Computed values

LAK on r²SCAN geometries gives a Zn atom (bonded to 4 O; 3.25 Å from the defect) at an O vacancy (charge 0; the missing O was bonded to 1 In, 1 Ga and 1 Zn; nearest metals Ga at 1.5 Å, Zn at 1.7 Å, In at 2.3 Å, Zn at 3.0 Å and Zn at 3.2 Å) in low-density amorphous InGaZnO4 (5.24 g/cm³) (remark: such values missed their lab check; a learned potential made the glass; the structure isn't a minimum in HSE06) a C_Q (e²qQ/h) of ⁶⁷Zn of 21.2 MHz.
LAK on r²SCAN geometries predicts that a Zn atom (bonded to 4 O; 3.43 Å from the defect) at an O vacancy holding one H (charge +1; as H on metal; the missing O was bonded to 1 Ga and 2 Zn; nearest metals Ga at 1.7 Å, Zn at 1.9 Å, Zn at 2.9 Å, Ga at 3.4 Å and Zn at 3.4 Å) in amorphous In-Ga-Zn oxide (In:Ga:Zn = 1:1:4) (remark: such values missed their lab check; a learned potential made the glass; the sign means little, as η is near 1) has a C_Q (e²qQ/h) of ⁶⁷Zn of 23.6 MHz.
HSE06 on r²SCAN geometries gives a Zn atom (bonded to 4 O; 3.99 Å from the defect) at interstitial H (charge +1; as a hydroxyl; nearest metals Ga at 2.4 Å, In at 2.7 Å, Ga at 2.8 Å, In at 2.8 Å and In at 2.8 Å) in amorphous In-Ga-Zn oxide (In:Ga:Zn = 4:2:3) (remark: such values missed their lab check; a learned potential made the glass) a C_Q (e²qQ/h) of ⁶⁷Zn of -31.6 MHz.
LAK on r²SCAN geometries gives a Zn atom (bonded to 4 O; 3.94 Å from the defect) at an O vacancy (charge 0; the missing O was bonded to 3 In and 1 Zn; nearest metals In at 2.0 Å, In at 2.0 Å, In at 2.7 Å, Zn at 2.7 Å and Zn at 2.9 Å) in amorphous In-Zn oxide (In:Zn = 1:3) (remark: such values missed their lab check; a learned potential made the glass; it may ionize in a larger cell) a C_Q (e²qQ/h) of ⁶⁷Zn of -11.8 MHz.
r2SCAN meta-GGA gives a Zn atom (bonded to 4 O; 2.60 Å from the defect) at interstitial H (charge +1; as a hydroxyl; nearest metals Zn at 2.4 Å, Zn at 2.6 Å, Zn at 2.6 Å, Zn at 3.0 Å and Ga at 3.0 Å) in amorphous Ga-Zn oxide (Ga:Zn = 1:5) (remark: such values missed their lab check; a learned potential made the glass) a C_Q (e²qQ/h) of ⁶⁷Zn of -23.9 MHz and a quadrupole asymmetry parameter η of 0.89.
LAK on r²SCAN geometries gives a Zn atom (bonded to 5 O; 2.79 Å from the defect) at interstitial H (charge +1; as a hydroxyl; nearest metals Zn at 2.6 Å, Zn at 2.6 Å, In at 2.6 Å, Zn at 2.8 Å and Zn at 2.8 Å) in amorphous In-Ga-Zn oxide (In:Ga:Zn = 5:1:6) (remark: such values missed their lab check; a learned potential made the glass; includes a lasting rearrangement of the glass) a C_Q (e²qQ/h) of ⁶⁷Zn of -17.8 MHz.
LAK on r²SCAN geometries predicts that a Zn atom (bonded to 4 O; 3.79 Å from the defect) at interstitial H (charge -1; as H on metal; nearest metals Ga at 1.6 Å, Zn at 2.1 Å, In at 2.7 Å, Zn at 3.2 Å and Ga at 3.3 Å) in amorphous In-Ga-Zn-O (In:Ga:Zn = 1:3:6) (remark: such values missed their lab check; a learned potential made the glass; usually not the lowest form at this charge; includes a lasting rearrangement of the glass) has a C_Q (e²qQ/h) of ⁶⁷Zn of 23.7 MHz.